First-principles data

DFT-LDA predicts that the (11-20) face of In$_3$P$_2$Sb (P3m1) (4.4 Å thick film) has a conduction band minimum below the vacuum level of 3.94 eV.
DFT-LDA gives the (110) face of ZnMg$_3$S$_4$ (P4/mmm) (12.7 Å thick film) a conduction band minimum below the vacuum level of 4.21 eV.
DFT-LDA predicts that a 2D sheet of TiSSe (R3m) (2L) (remark: doubtful) has a conduction band minimum below the vacuum level of 6.02 eV.
DFT-LDA predicts that the (11-20) face of 2H-Si (film thickness: 7.6 Å, termination: H) has a conduction band minimum below the vacuum level of 3.47 eV.
r2SCAN meta-GGA gives the (11-20) face of TlScS$_2$ (P6$_3$/mmc) (9.3 Å thick film) a conduction band minimum below the vacuum level of 2.85 eV.
r2SCAN+D3(BJ) gives a 2D sheet of MoWTe$_4$ (Cm) (3L) (remark: doubtful) a conduction band minimum below the vacuum level of 3.89 eV.
DFT (PBEsol) gives the (010) surface of GaAl4As5 (Imm2) (10.1 Å film) a conduction band minimum below the vacuum level of 4.53 eV.
PW91 predicts that the (100) face of chalcostibite CuSbS$_2$ (9.2 Å thick film) has a conduction band minimum below the vacuum level of 4.19 eV. Experiment gives CuSbS2 (Pnma) an electron affinity of 3.43 eV (XPS).
RPBE+D3 gives a 2D sheet of In$_2$SeS (R3m) (2L) (remark: doubtful) a conduction band minimum below the vacuum level of 4.57 eV.
DFT (PBEsol) gives the (010) face of AlAuS$_3$ (Cc) (22.5 Å thick film) a conduction band minimum below the vacuum level of 5.76 eV.
DFT (PBEsol) gives the (010) face of GaIn$_2$P$_3$ (Imm2) (18.2 Å thick film) a conduction band minimum below the vacuum level of 4.05 eV.
DFT (PBE) gives the (11-20) face of ZnCdSe$_2$ (R3m) (8.4 Å thick film) a conduction band minimum below the vacuum level of 4.19 eV.
DFT (PBE) predicts that the (010) surface of GaAlAs2 (Cm) (6.0 Å film) has a conduction band minimum below the vacuum level of 4.82 eV.
DFT-LDA gives a sheet of InGaSe2 (R3m) (2 layers) (remark: doubtful) a conduction band minimum below the vacuum level of 4.81 eV.
LAK predicts that the (11-20) surface of AgInGe2O6 (R-3) (10.4 Å film) has a conduction band minimum below the vacuum level of 5.46 eV.
DFT (PBEsol) predicts that the (001) face of TiZrO$_4$ (C2/m) (14.5 Å thick film) has a conduction band minimum below the vacuum level of 3.99 eV.
DFT (PBEsol) predicts that the (110) face of ZrSiO$_4$ (F-43m) (8.8 Å thick film) has a conduction band minimum below the vacuum level of 4.79 eV.
MS2 predicts that a sheet of GaSe has a conduction band minimum below the vacuum level of 3.58 eV.
HSE06 hybrid DFT predicts that a 2D sheet of Ga$_2$TeSe (P-3m1) (layer count 1) (remark: doubtful) has a conduction band minimum below the vacuum level of 3.45 eV.
r2SCAN meta-GGA predicts that a (001) surface slab of MnSr$_2$O$_4$ (thickness ≈ 12 Å) (remark: not the ground state) has a conduction band minimum below the vacuum level of 3.75 eV.
rVV10 gives a 2D sheet of MoSeTe (R3m) (layer count 1) (remark: doubtful) a conduction band minimum below the vacuum level of 4.28 eV.
DFT-LDA gives the (11-20) face of MgSiN$_2$ (R-3m) (7.1 Å thick film) a conduction band minimum below the vacuum level of 3.05 eV.
DFT (PBE) gives the (11-20) surface of SnGe (R-3m) (6.4 Å film, hydrogen-capped) a conduction band minimum below the vacuum level of 3.51 eV.
DFT (PBEsol) gives the (11-20) face of Al$_2$CS (R3m) (6.9 Å thick film) a conduction band minimum below the vacuum level of 3.82 eV.
DFT (PBEsol) gives the (110) surface of SnGeSSe (Pmc21) (11.7 Å film) a conduction band minimum below the vacuum level of 4.09 eV.
DFT-LDA predicts that a sheet of GeBiSbTe4 (R3m) (1 layer) has a conduction band minimum below the vacuum level of 4.34 eV.
DFT (PBE) gives the (11-20) face of layered hexagonal AlN (P6$_3$/mmc) (5.0 Å thick film) a conduction band minimum below the vacuum level of 3.12 eV. As measured, AlN (phase not stated) has an electron affinity of 1.9 eV (clean surface, approximate).
DFT-LDA gives the (11-20) face of AlInSb$_2$ (P3m1) (4.5 Å thick film) a conduction band minimum below the vacuum level of 3.91 eV.
AM05 predicts that the (100) surface of HInO2 (Pmn21) (9.9 Å film) has a conduction band minimum below the vacuum level of 4.75 eV.
DFT (PBE) gives the (001) surface of MgO (Fm-3m) (8.5 Å film) a conduction band minimum below the vacuum level of 1.73 eV. Measurements on MgO (Fm-3m) find an electron affinity of 0.85 eV.
DFT (PBEsol) predicts that the (11-20) surface of In5P4Sb (R3m) (4.2 Å film) has a conduction band minimum below the vacuum level of 3.66 eV.
r2SCAN+D3(BJ) gives the (110) face of zinc-blende BP (F-43m) (16.0 Å thick film) a conduction band minimum below the vacuum level of 5.06 eV.